First-principles data

Task: estimate the r2SCAN+rVV10 result for C₁₄H₁₄CdN₄O₄ (Iba2, orthorhombic).
Answer: electron density of states mass 8.1 m_e, effective density of conduction states at 300 K 5.8e+20 per cm³, distance to the next conduction band 0.00 eV, hole mass 3.5 m_e, hole density of states mass 6.9 m_e and effective density of valence states at 300 K 4.5e+20 per cm³

Task: estimate the DFT-r2SCAN result for Al₂Ga₃Y₃O₁₂ garnet.
Answer: electron density of states mass 0.40 m_e, effective density of conduction states at 300 K 6.4e+18 per cm³, distance to the next conduction band 0.58 eV, hole mass 4.1 m_e, hole density of states mass 6.5 m_e and effective density of valence states at 300 K 4.2e+20 per cm³

Q: What does r2SCAN+rVV10 give for CsAgUTe3 (Cmcm)?
A: The electron density of states mass is 4.1 m_e, the effective density of conduction states at 300 K is 2.1e+20 per cm³, the distance to the next conduction band of its spin is 0.12 eV, the hole mass is 4.3 m_e, the hole density of states mass is 7.0 m_e and the effective density of valence states at 300 K is 4.6e+20 per cm³.

Task: estimate the r2SCAN+rVV10 result for Rb₆HBr₃F₂ (C2/m, monoclinic).
Answer: electron density of states mass 0.94 m_e, effective density of conduction states at 300 K 2.3e+19 per cm³, distance to the next conduction band 1.07 eV, hole mass 9.5 m_e, hole density of states mass 7.6 m_e and effective density of valence states at 300 K 5.3e+20 per cm³

Q: What does DFT-r2SCAN give for Pb8Y6OF32 (R-3)?
A: The electron density of states mass is 10 m_e, the effective density of conduction states at 300 K is 8.3e+20 per cm³, the distance to the next conduction band is 0.00 eV, the hole density of states mass is 25 m_e, the effective density of valence states at 300 K is 3.1e+21 per cm³ and the distance to the next valence band is 0.00 eV.

Task: estimate the r2SCAN+rVV10 result for Pb₄GeTe₅ (I4, tetragonal).
Answer: electron density of states mass 0.76 m_e, effective density of conduction states at 300 K 1.7e+19 per cm³, distance to the next conduction band 0.24 eV, hole mass 0.20 m_e, hole density of states mass 0.84 m_e and effective density of valence states at 300 K 1.9e+19 per cm³

Q: What does r2SCAN+rVV10 give for TaRb₂Te₃ (P1̄, triclinic)?
A: The electron density of states mass is 5.4 m_e, the effective density of conduction states at 300 K is 3.2e+20 per cm³, the distance to the next conduction band is 0.01 eV, the hole mass is 4.9 m_e, the hole density of states mass is 5.7 m_e and the effective density of valence states at 300 K is 3.4e+20 per cm³.

Task: estimate the r2SCAN+rVV10 result for C₈H₁₀Br₂MnN₄O₂ (C2/c, monoclinic).
Answer: electron density of states mass 7.3 m_e, effective density of conduction states at 300 K 5e+20 per cm³, distance to the next conduction band of its spin 0.07 eV, hole density of states mass 16 m_e, effective density of valence states at 300 K 1.7e+21 per cm³ and distance to the next valence band of its spin 0.16 eV

Q: What does r2SCAN+rVV10 give for ordered RbNa₀.₅Li₀.₅O (Ibam, orthorhombic)?
A: The electron density of states mass is 0.39 m_e, the effective density of conduction states at 300 K is 6.2e+18 per cm³, the distance to the next conduction band is 0.44 eV, the hole mass is 4.3 m_e, the hole density of states mass is 7.4 m_e and the effective density of valence states at 300 K is 5e+20 per cm³.

Q: What does DFT-r2SCAN give for CdIrRbH₆ (P312, trigonal)?
A: The electron density of states mass is 1.7 m_e, the effective density of conduction states at 300 K is 5.8e+19 per cm³, the distance to the next conduction band is 1.61 eV, the hole mass is 2.0 m_e, the hole density of states mass is 2.7 m_e and the effective density of valence states at 300 K is 1.1e+20 per cm³.

Q: What does DFT-r2SCAN give for U₂RaO₇ (I4₁/amd, tetragonal)?
A: The electron density of states mass is 23 m_e, the effective density of conduction states at 300 K is 2.7e+21 per cm³, the distance to the next conduction band is 0.00 eV, the hole mass is 8.1 m_e, the hole density of states mass is 13 m_e and the effective density of valence states at 300 K is 1.2e+21 per cm³.

Q: What does DFT-r2SCAN give for RbHgO₃C₃N₃ (Pnma, orthorhombic)?
A: The electron density of states mass is 2.6 m_e, the effective density of conduction states at 300 K is 1e+20 per cm³, the distance to the next conduction band is 0.00 eV, the hole mass is 6.2 m_e, the hole density of states mass is 11 m_e and the effective density of valence states at 300 K is 8.7e+20 per cm³.

Q: What does DFT-r2SCAN give for ReKF₈ (P4/nmm, tetragonal)?
A: The electron density of states mass is 19 m_e, the effective density of conduction states at 300 K is 2.1e+21 per cm³, the distance to the next conduction band is 0.00 eV, the hole mass is 17 m_e, the hole density of states mass is 14 m_e and the effective density of valence states at 300 K is 1.4e+21 per cm³.

Q: What does DFT-r2SCAN give for MoLaN₃ (Pm, monoclinic)?
A: The electron density of states mass is 0.56 m_e, the effective density of conduction states at 300 K is 1e+19 per cm³, the distance to the next conduction band is 1.53 eV, the hole mass is 1.0 m_e, the hole density of states mass is 1.9 m_e and the effective density of valence states at 300 K is 6.7e+19 per cm³.

Q: What does r2SCAN+rVV10 give for Cs2CdHfS4 (Fddd)?
A: The electron density of states mass is 0.43 m_e, the effective density of conduction states at 300 K is 7e+18 per cm³, the distance to the next conduction band is 0.43 eV, the hole mass is 3.5 m_e, the hole density of states mass is 11 m_e and the effective density of valence states at 300 K is 9.6e+20 per cm³.

Q: What does r2SCAN+rVV10 give for C₁₅H₁₈N₂O₄S (P1̄, triclinic)?
A: The electron density of states mass is 8.0 m_e, the effective density of conduction states at 300 K is 5.6e+20 per cm³, the distance to the next conduction band is 0.08 eV, the hole mass is 22 m_e, the hole density of states mass is 13 m_e and the effective density of valence states at 300 K is 1.1e+21 per cm³.